Simulation summary

Task: estimate the DFT-r2SCAN result for Ti2Nb3Ru5 (space group P4/mmm, no. 123).
Answer: ΔEf -0.48 eV per atom

Task: estimate the DFT-r2SCAN result for Sc4RhCo2Hg (space group R-3m, no. 166).
Answer: ΔEf -0.52 eV per atom

Task: estimate the DFT-r2SCAN result for MoReTe4 (space group P-6m2) (remark: doubtful: it includes the strain energy of another functional's geometry).
Answer: ΔEf -0.07 eV per atom

Task: estimate the MS2 result for Sc4TiSe3 (space group Cmmm, no. 65) (remark: not the ground state; doubtful: it includes the strain energy of another functional's geometry).
Answer: ΔEf -0.96 eV per atom

Task: estimate the DFT-PBEsol result for BeZnO2 (space group I-42d, no. 122).
Answer: ΔEf -2.13 eV per atom

Task: estimate the DFT-PBEsol result for YC2 (space group C2/c).
Answer: ΔEf -0.23 eV per atom
Experiment gives YC2 (I4/mmm) a formation enthalpy of -26 kcal/mol (298.15 K).

Task: estimate the PET-OMat-S (machine-learned potential) result for TiMo4Al (space group C2/m, no. 12).
Answer: ΔEf -0.15 eV per atom

Q: What does PBEsol+D3 give for Ga5AlN3As3 (space group P3m1) (remark: doubtful: it includes the strain energy of another functional's geometry)?
A: The ΔEf is -0.19 eV per atom.

Q: What does rev-vdW-DF2 give for Sn3Cl2Br4 (space group P-3m1, no. 164)?
A: The ΔEf is -1.05 eV per atom.

Task: estimate the PET-OMat-S (machine-learned potential) result for Ca2PdGa3 (space group Fmmm, no. 69).
Answer: ΔEf -0.59 eV per atom

Task: estimate the DFT (LDA) result for CCl3F3Ge (space group C2/m, no. 12).
Answer: ΔEf -1.41 eV per atom

Task: estimate the DFT-PBEsol result for Zr2AgAuIn4 (space group Amm2, no. 38).
Answer: ΔEf -0.28 eV per atom

Task: estimate the LAK result for Zr2TiMoSi4 (space group Pm, no. 6) (remark: doubtful: it includes the strain energy of another functional's geometry).
Answer: ΔEf -0.62 eV per atom

Task: estimate the rev-vdW-DF2 result for AlB5N3P3 (space group Amm2, no. 38).
Answer: ΔEf -0.21 eV per atom

Q: What does DFT-PBEsol give for K2Ag2TiS4 (space group C2)?
A: The ΔEf is -0.88 eV per atom.

Q: What does rMS-RPBEl give for Ba2Se3 (space group P-1, no. 2)?
A: The ΔEf is -1.65 eV per atom.

Task: estimate the DFT-PBEsol result for Cd5MgTe5S (space group Cm, no. 8).
Answer: ΔEf -0.38 eV per atom

Task: estimate the PET-OMat-S (machine-learned potential) result for Tl2GeBr3Cl2I (space group Cm).
Answer: ΔEf -0.85 eV per atom

Q: What does DFT-HSE06 give for Zn4SSe2Te (space group R3m, no. 160) (remark: doubtful: it includes the strain energy of another functional's geometry)?
A: The ΔEf is -0.78 eV per atom.

Task: estimate the DFT-PBEsol result for Cd3Be5Se4Te4 (space group R3m).
Answer: ΔEf -0.39 eV per atom

Task: estimate the WC result for Cu4FeSi2S7 (space group C2, no. 5) (remark: not the ground state; doubtful: it includes the strain energy of another functional's geometry).
Answer: ΔEf -0.46 eV per atom

Task: estimate the PET-OMat-S (machine-learned potential) result for TaCu3 (space group P-6m2, no. 187).
Answer: ΔEf 0.18 eV per atom

Q: What does PET-OMat-S (machine-learned potential) give for Pt5Ni4Co (space group P4/mmm)?
A: The ΔEf is -0.10 eV per atom.

Task: estimate the MACE-MPA-0 (machine-learned potential) result for Al3B3As4Sb2 (space group P3m1, no. 156).
Answer: ΔEf 0.11 eV per atom

Task: estimate the DFT-PBEsol result for BaAg2SnTeS2Se (space group P1).
Answer: ΔEf -0.68 eV per atom

Task: estimate the DFT-PBEsol result for Zr3TiSb2As2 (space group P-6m2, no. 187) (P3m1 order with 15% unlike pairs) (remark: doubtful: a label or description may not fit the structure that was computed).
Answer: ΔEf -0.98 eV per atom

Task: estimate the PET-OMAD-S (machine-learned potential) result for Sr8AgN4 (space group R-3m, no. 166).
Answer: ΔEf -0.56 eV per atom

Q: What does r2SCAN+D3(BJ) give for Sc2H2FBr3 (space group P3m1, no. 156)?
A: The ΔEf is -1.93 eV per atom.

Task: estimate the rev-vdW-DF2 result for MgCdGe2O4 (space group Pmm2, no. 25).
Answer: ΔEf -1.45 eV per atom

Task: estimate the DFT-PBEsol result for CrCo5 (space group Cmmm) (remark: doubtful).
Answer: ΔEf 0.04 eV per atom

Task: estimate the PET-OMat-S (machine-learned potential) result for FeNi5 (space group P-62m, no. 189).
Answer: ΔEf -0.04 eV per atom

Task: estimate the PET-OMat-S (machine-learned potential) result for Ir2CoCuAl2 (space group P4mm, no. 99).
Answer: ΔEf -0.47 eV per atom